At the r2SCAN level, CoGe2Mn2Ni in P-6m2 shows a calculated density of 8.05 g cm⁻³, a formation energy with respect to competing phases of 34 meV per atom, a cohesion energy of 4.18 eV per atom and a N(EF) of 0.45 per eV per atom.
At the PBE level, Cs2PbTl2 in I4/m shows a calculated density of 5.59 g cm⁻³, a formation energy with respect to competing phases of 4 meV per atom and a cohesion energy of 1.85 eV per atom.